Calculations on the Mg-Ga pair (Mg_Al–Ga_Al) in alpha-aluminum oxide (charge +2, spin 3/2, about C1 symmetry, nucleus: O with 4 Al at 1.87 to 2.02 Å, 4.47 Å from the atom with the most spin) with HSE06 yield an isotropic ¹⁷O hyperfine coupling a of -6.41 MHz, an axial ¹⁷O hyperfine coupling b (A∥ = a + 2b) of -7.43 MHz, a quadrupole coupling eQVzz/h of ¹⁷O of -0.98 MHz, a field-gradient asymmetry η of 0.82, a net spin on the atom (in its Voronoi cell) of 0.126 electrons and a net s spin on the atom (in its PAW sphere) of 0.003 electrons.

Calculations on Sc on Zr's site next to a vacancy of O in monoclinic ZrO2 in P21/c (charge 0, spin 1/2, on the O site with 3 Zr at a mean 2.09 Å, about C1 symmetry, nucleus: O with 2 Zr at 2.03 to 2.06 Å and 1 Sc at 2.13 Å, 3.62 Å from the atom with the most spin) with r²SCAN on HSE06 geometries (remark: in a test radical the isotropic part was over 25% off the all-electron value) yield an isotropic ¹⁷O hyperfine coupling a of -10.3 MHz and an axial ¹⁷O hyperfine coupling b (A∥ = a + 2b) of -2.51 MHz.

Calculations on the Sc-Nb pair (Sc_Hf–Nb_Hf) in monoclinic hafnia in P2_1/c (charge +1, spin 1/2, about C1 symmetry, nucleus: O with 3 Hf at 2.03 to 2.16 Å, 2.83 Å from the atom with the most spin) with HSE06 yield an isotropic ¹⁷O hyperfine coupling a of -6.11 MHz, an axial ¹⁷O hyperfine coupling b (A∥ = a + 2b) of -6.84 MHz, a quadrupole coupling eQVzz/h of ¹⁷O of -1.07 MHz, a field-gradient asymmetry η of 0.59, a net spin on the atom (in its Voronoi cell) of 0.038 electrons and a net s spin on the atom (in its PAW sphere) of 0.001 electrons.

With PBEsol on HSE06 geometries, we obtain for N on O's site next to Zn on Sn's site in rutile SnO2 in P42/mnm (charge -2, spin 1/2, about C2v symmetry, nucleus: O with 2 Sn at 1.98 to 2.00 Å and 1 Zn at 2.14 Å, 2.95 Å from the atom with the most spin, mean of 4 alike) an isotropic ¹⁷O hyperfine coupling a of -0.75 MHz, an axial ¹⁷O hyperfine coupling b (A∥ = a + 2b) of -2.16 MHz and a net spin on the atom (in its Voronoi cell) of 0.011 electrons.

With HSE06, we obtain for Mn at the Hf position in ordered Hf0.5Zr0.5O2 in Pc (polar orthorhombic phase, Hf and Zr in alternate (001) planes, charge +1, spin 2, about C1 symmetry, nucleus: O with 1 Mn at 1.97 Å, 1 Zr at 2.41 Å and 1 Hf at 2.51 Å, 1.97 Å from the atom with the most spin) (remark: a state with opposed spins is lower; the ground state is unsure) an isotropic ¹⁷O hyperfine coupling a of -12.4 MHz, an axial ¹⁷O hyperfine coupling b (A∥ = a + 2b) of -30.3 MHz, a quadrupole coupling eQVzz/h of ¹⁷O of -12.2 MHz, a field-gradient asymmetry η of 0.54, a net spin on the atom (in its Voronoi cell) of 0.808 electrons and a net s spin on the atom (in its PAW sphere) of 0.012 electrons.

Calculations on Fe on Ga's site next to N on O's site in β-Ga2O3 in C2/m (charge +1, spin 5/2, on the Ga site with 6 O at a mean 2.00 Å and the O site with 3 Ga at a mean 1.87 Å, about Cs symmetry, nucleus: O with 3 Ga at 1.82 to 2.06 Å and 1 Fe at 2.13 Å, 2.13 Å from the atom with the most spin, mean of 2 alike) with PBEsol on HSE06 geometries yield an isotropic ¹⁷O hyperfine coupling a of -9.97 MHz, an axial ¹⁷O hyperfine coupling b (A∥ = a + 2b) of -2.74 MHz, a quadrupole coupling eQVzz/h of ¹⁷O of -2.82 MHz and a net spin on the atom (in its Voronoi cell) of 0.084 electrons.

With DD-PBE0 on HSE06 geometries, we obtain for Cd on Si's site in alpha-quartz SiO2 in P3221 (charge +2, spin 2, about C2 symmetry, nucleus: O with 2 Si at 1.59 to 1.63 Å, 2.49 Å from the atom with the most spin, mean of 2 alike) (remark: a lower, rearranged state exists; the ground state is unsure) an isotropic ¹⁷O hyperfine coupling a of -2.40 MHz, an axial ¹⁷O hyperfine coupling b (A∥ = a + 2b) of -2.15 MHz, a quadrupole coupling eQVzz/h of ¹⁷O of -4.80 MHz and a net spin on the atom (in its Voronoi cell) of 0.042 electrons.

Calculations on the F-F pair (F_O–F_O) in periclase (magnesium oxide) (charge +1, spin 1/2, about D2h symmetry, nucleus: O with 6 Mg at 2.09 to 2.12 Å, 3.64 Å from the atom with the most spin, mean of 8 alike) with HSE06 (remark: this charge is never the stable one) yield an isotropic ¹⁷O hyperfine coupling a of -15.0 MHz, an axial ¹⁷O hyperfine coupling b (A∥ = a + 2b) of -0.32 MHz, a net spin on the atom (in its Voronoi cell) of 0.004 electrons, a net s spin on the atom (in its PAW sphere) of 0.002 electrons and a net p spin on the atom (in its PAW sphere) of 0.001 electrons.